YRu4As12 (Im-3) was studied in r²SCAN, where its reflectance (450 nm) equals 48 %, its reflectance (550 nm) equals 46 %, its reflectance (633 nm) equals 47 % and its reflectance (650 nm) equals 47 %.
Fe5Rh (P4/mmm) was studied in r²SCAN, where its unscreened plasma energy of free electrons equals 5.48 eV, its least unscreened plasma energy over polarisations equals 5.23 eV, its lowest plasmon equals 8.92 eV, its sunlight absorbed by an opaque piece equals 39 %, its daylight through a 10 nm film equals 20 % and its width of hyperbolic range equals 0.00 eV.
Within HSE, Ag2AsPS4 (P1, #1) is found to have a theoretical least direct gap of 2.91 eV and a theoretical band gap with spin-orbit coupling of 2.72 eV.
Hf2TaIr (P4/mmm, #123) was studied in r²SCAN, where its quadrupole coupling size (Ta) equals 1936 MHz and its highest NQR line (Ta) equals 415 MHz.
Ba3YU2O9 (Cm, #8) was studied in r2SCAN+U shifted to the HSE06 gap, where its refractive index at 589 nm (at 24° from a) equals 2.10, its refractive index at 589 nm (at 23° from c) equals 2.17 and its refractive index at 589 nm (along b) equals 2.22.
Within r2SCAN+U, Rb2Co(SeO4)2·6H2O (P21/c, #14) is found to have an electrons per atom (filled shells, Se 4p) of 1.4, a band centre from the valence band top (filled shells, Se 4p) of -5.77 eV, an electrons per atom (filled shells, O 2p) of 5.0 and a band centre from the valence band top (filled shells, O 2p) of -3.49 eV.
HgFePuO6 (P-31c) was studied in r2SCAN+U, where its electrons per atom (filled shells, Hg 5d) equals 9.9, its band centre from the valence band top (filled shells, Hg 5d) equals -4.89 eV, its electrons per atom (filled shells, Fe 3d) equals 5.6, its band centre from the valence band top (filled shells, Fe 3d) equals -5.67 eV, its electrons per atom (filled shells, Pu 6d) equals 1.6 and its band centre from the valence band top (filled shells, Pu 6d) equals -3.99 eV.
Sc5ZrIn6 (Immm, #71) was studied in r²SCAN, where its elastic constant (C11) equals 129 GPa, its elastic constant (C12) equals 58.2 GPa, its elastic constant (C13) equals 37.4 GPa, its elastic constant (C22) equals 118 GPa, its elastic constant (C23) equals 58.3 GPa and its elastic constant (C33) equals 130 GPa.